monoclinic Bi2AlS4Cl [No. 12]
functional: r2SCAN+rVV10
main component Vzz of the EFG tensor at Bi: -20.8 ×10²¹ V/m²
EFG asymmetry parameter η at the Bi site: 0.76
unsigned quadrupole coupling constant (QCC) of Bi: 212 MHz
Bi NQR frequency ν_NQR (highest line): 33.6 MHz
main component Vzz of the EFG tensor at Al: -1.75 ×10²¹ V/m²
EFG asymmetry parameter η at the Al site: 0.42